First-principles data

compound	case	theory	shortest Si–Co bond length [Å]	longest Si–Co bond length [Å]	Si–Si bond length [Å]	Si–C bond length to the adsorbate [Å]
bare CoSi2(111), ending in a Si-Co-Si trilayer	surface Si atom (bonded to 3 Co and Si, and to C of the adsorbate; level with the adsorbate-free surface's top heavy atom) beside intact adsorbed HCHO, coverage 0.91 per nm²	r2SCAN+rVV10	2.28	2.36	2.57	1.99